Computed values

HSE06 predicts that the C interstitial near the SiO<sub>2</sub>/4H-SiC(11-20) interface (within the a-SiO<sub>2</sub> film, 2.2 Å away from interface no. 1, (1 O, 1 Si)-coordinated at net charge +2, (1 O, 2 Si)-coordinated at net charge -2) (remark: one site in one model; one charge is only metastable; includes a wider rearrangement of the stack; the defect moves or rebonds away from this site; this method missed its lab check) has an ε(+2/+1) − E<sub>VBM</sub>, 4H-SiC of -0.26 eV, a thermodynamic charge-transition level ε(+2/+1) below the conduction-band minimum of 4H-SiC of 3.39 eV, a defect level (+2/+1) above E<sub>V</sub> of a-SiO<sub>2</sub> of 2.10 eV and a thermodynamic transition level (+2/+1), energy below the conduction band minimum of amorphous SiO<sub>2</sub> of 5.37 eV.